{"compound": "Mo adatom on the Si-terminated (112) surface of C11b MoSi2", "system": "top atoms shifted to the lowest form found in the cut's own cell", "method": "r2SCAN + transition-state theory with r2SCAN vibrations", "remark": "this method missed its lab check on pure metals' adatoms; a lower path may exist; may depend on the cell's size; uses lower magnetic states in which it wasn't relaxed; this form of the face wouldn't be stable in equilibrium", "log10 of the defect diffusivity perpendicular to [11-1] in cm²/s at 300 °C": -15.4}
{"compound": "the Si vacancy on Si-terminated C11b WSi2(112)", "system": "top atoms shifted to the lowest form found in the cut's own cell", "method": "r2SCAN + transition-state theory with r2SCAN vibrations", "remark": "this method missed its lab check on pure metals' adatoms; may depend on the cell's size; this form of the face wouldn't be stable in equilibrium", "log10 of the defect diffusion coefficient along [11-1] in cm²/s at 300 °C": -10.7}